Calculated properties

| compound | space group | theory | result |
|---|---|---|---|
| Mo₂TcB₂ | P4/mbm | r²SCAN | bulk modulus B 327 GPa |
| K₂TiS₃ | Cmc2₁ | PBE | density 2.25 g/cm^3; cohesive energy Ec 4.09 eV/atom |